First-principles data

Q: What does RPBE give for B interstitial migration in Ni (Fm-3m) (ferromagnetic, at the highest saddle for diffusion in three dimensions, B next to 6 Ni) (remark: rough, from a coarse k-mesh)?
A: The V_rel is 10.4 Å^3.

Q: What does r2SCAN give for B trapped at a vacancy of Sc in ScAl (Pm-3m) (B next to 4 Al and 3 Sc) (remark: rough, from a coarse k-mesh)?
A: The V_rel is -6.7 Å^3.